Simulation summary

Within r2SCAN with HSE06 band edges, substitutional Na on the Ba site in Ba2Sn (space group Pnma, no. 62) (multiplicity 4, Wyckoff letter c, fractional position 0.15, 0.25, 0.58) is found to have a (0/-) acceptor level above the valence band of 0.01 eV and a (0/-) acceptor level below the conduction band of 0.36 eV.
Within DFT-HSE06, ordered RuSe0.5S1.5(0 0 1) (space group P2_1, no. 4) (outermost layer SeS, subsurface 2 Ru, from the bulk band edges) is found to have an ionization potential of 5.80 eV.